DFT results

Within PBE+U, MnBi2O6 [P4_2/mnm] is found to have a formation energy from the elements of -1.5 eV/atom.